{"compound": "amorphous SiO₂ with a surface OH density of 4.1 nm⁻²", "system": "reaction (O)2GaMe* + H2O → (O)2Ga(OH)* + CH4 (co-reactant's ligand exchange; following O-H* + GaMe3 → O-GaMe2* + CH4 and then O-H* + O-GaMe2* → (O)2GaMe* + CH4; the grafted Ga is bonded to two O of the surface), slab area 1.45 nm² per cell", "method": "rev-vdW-DF2//r²SCAN+rVV10", "remark": "not checked against measurements; one patch of a glass that a learned potential made", "E_ads before reaction (negative = bound) [eV]": -0.99, "overall reaction energy ΔE (isolated reactants → isolated products) [eV]": -0.54, "relative energy of the adsorbed product state before desorption (separated reactants = 0) [eV]": -0.67, "volatile by-product desorption energy [eV]": 0.13}
{"compound": "the gas-phase ligand exchange Rh(acac)(cod) + SiH2I2 → Rh(cod)I + SiH2IOC(CH3)(CHC(CH3)(O))", "system": "acac: acetylacetonate, cod: 1,5-cyclooctadiene", "method": "r²SCAN-D4//ωB97X-D3(BJ)", "remark": "not checked against measurements", "enthalpy change of the reaction at 298 K [kJ mol⁻¹]": 31.3}
{"compound": "AlAs", "space_group": "F-43m", "system": "Al vacancy at the As core of the 30° Shockley partial, Burgers vector 1/6⟨112⟩, line along ⟨110⟩, glide plane (111), core structure: glide set, with its core atoms paired along the line, one defect per 16.1 Å of line", "method": "r2SCAN", "remark": "not checked against measurements; includes the potential of a charged line, which depends on the cell", "(-1/-2) transition level above the bulk valence band maximum for the defect at the dislocation core [eV]": 0.78}
{"compound": "F interstitial in amorphous In-Ga-Zn-O (In:Ga:Zn = 1:4:1)", "system": "site-averaged", "method": "HSE06 (relaxed in HSE06)", "remark": "a learned potential made the glass; not checked against measurements; a lower hop is often missed; one hop doesn't show how mobile it is", "minimum migration barrier for a single F hop in the -1 charge state [eV]": 1.11}
{"compound": "gas-phase abstraction Ru(acac)3 + OH → Ru(CH3C(O)CHC(CH2)O)(acac)2 + H2O", "system": "acac: acetylacetonate", "method": "ωB97X-D3(BJ)", "Hirshfeld charge of Ru in the first product [e]": 0.57, "O-H bond length in the second product (bond formed by the reaction) [Å]": 0.96, "O-H Mayer BO (bond formed, product 2)": 1.00, "Hirshfeld partial charge q(O) in the second product [e]": -0.33}
{"compound": "bare (110)-oriented RuAl surface", "system": "ordered monolayer of the thiol C6H6S (R-SH → RS* + ½ H2, R = phenyl), 3.99 molecules/nm², 2 per cell", "method": "rev-vdW-DF2", "remark": "this kind of calculation missed its lab check; r2SCAN+rVV10's magnetism here may be an artefact; such tilts were far too large; a ring has leant over, and binds through its carbons", "mean tilt angle θ of the tails relative to the surface normal [°]": 50.5}
{"compound": "reaction Cu(P(CH3)3)(Cp)* → Cu(P(CH3)3)* + (Cp)* on Al-terminated θ-CuAl2(001) precovered with 2.7 CH3CH(CH2)CH3 per nm²", "system": "cell cross-section 1.83 nm^2", "method": "rev-vdW-DF2", "remark": "this method missed its lab check on clean surfaces' barriers; the surface itself rearranges; a bond is so stretched that an adsorbate may be little more than its pieces; the layer rearranges into a higher form than its reference, and a lower one may exist; the saddle has no imaginary mode on a rigid slab; the search may have missed a lower arrangement of the layer", "activation energy (Ea) relative to the adsorbed reactant state [eV]": 0.17}
{"compound": "TiRu", "space_group": "#221", "system": "point defect Ca_{Ru}, chemical potentials bounded by the elemental phases or spontaneous vacancy formation, competing compounds not considered", "method": "optB86b-vdW on r²SCAN geometries", "remark": "not checked against measurements; may not be converged with the cell's size", "heat of solution of bulk calcium at the Ru-rich limit [eV]": 4.41, "heat of solution of bulk calcium at the Ti-rich limit [eV]": 2.88}